We ran r2SCAN meta-GGA on trigonal CaO6PtTe [No. 149] and found that its average Bader charge of Ca is 1.68 e, its average Bader charge of Pt is 1.65 e, its average Bader charge of Te is 3.35 e and its average Bader charge of O is -1.11 e.
We ran r2SCAN meta-GGA on monoclinic AgCuPd [No. 12] and found that its reflectivity (450 nm) is 51 %, its reflectivity (550 nm) is 59 %, its reflectivity (633 nm) is 64 % and its reflectivity (650 nm) is 64 %.
When tetragonal AlMn3Ti2 [No. 123] is calculated with r2SCAN meta-GGA, the free-carrier plasma energy without interband screening is 3.77 eV, the minimum unscreened plasma energy over polarizations is 0.79 eV, the energy of the lowest plasmon mode is 17.03 eV, the solar absorptance at zero transmittance is 46 %, the VLT (10 nm film) is 28 % and the spectral width of the indefinite-permittivity range is 0.19 eV.
We ran r2SCAN meta-GGA on CaPd3Ti4O12 [Im-3] and found that its ΔE(VB1–VB2) is 0.05 eV.
When monoclinic Ag2MgZn4 [No. 8] is calculated with r2SCAN meta-GGA, the theoretical band-gap energy is 0.0 eV.
When trigonal In3Ni8Sc [No. 156] is calculated with r2SCAN meta-GGA, the average Bader charge of Sc is 1.56 e, the average Bader charge of Ni is -0.37 e and the average Bader charge of In is 0.45 e.
When Na2CuSnSe4 [I-4] is calculated with r2SCAN+rVV10, the abs(m_spin) on Cu (SOC) is 0.37 μ_B and the total spin moment (SOC included) is 0.99 μB per formula unit.
When monoclinic AgBr3KNa [No. 11] is calculated with r2SCAN+rVV10 shifted to the HSE06 gap, the optical absorption edge at 1 μm⁻¹ (direct transitions only) is 3.64 eV, the theoretical onset energy in excess of the band gap E_g is 0.05 eV, the optical absorption edge at 10 μm⁻¹ (direct transitions only) is 4.20 eV, the absorption coefficient at 589 nm from direct transitions is 0.00 per μm and the ideal PCE at 0.5 μm absorber thickness (direct transitions only) is 0.8 %.